First-principles data

Ge, vacancy–antimony complex (V(Ge)–Sb(Ge)), at the measured lattice, charge 0, spin 1/2, about Cs symmetry, nucleus: Ge with 4 Ge at 2.45 to 2.47 Å, 2.47 Å from the atom with the most spin by DD-PBE0 on HSE06 geometries → site spin magnetisation (Voronoi-cell integration) 0.036 electrons
4H-CSi, vacancy–germanium complex (V(C)–Ge(Si)), in its lowest form at each charge by DFT-HSE06 (remark: it may have changed its form; not checked against measurements) → defect level E(+2/+1) − Ev, (001) biaxial strain of -2% 1.444 eV
CH3 adsorbed on Ru(10-15) precovered with 8.9 CO per nm², 1.35 nm² cell by rev-vdW-DF2 (remark: the layer rearranges into a higher form than its reference, and a lower one may exist; the search may have missed a lower arrangement of the layer) → d(C_ads–Ru_surf), shortest 2.11 Å, d(H_ads–Ru_surf), shortest 2.01 Å, longest intra-adsorbate C-H bond length 1.14 Å
single Ga atom on free-standing ML 1T-HfS₂ with a top-bottom S vacancy pair at the shortest possible separation by RPBE on r2SCAN+rVV10 geometries (remark: not checked against measurements; may not be converged; assumes that the spin changes freely) → trans-sheet penetration energy barrier measured from the deepest adsorption or binding site 0.85 eV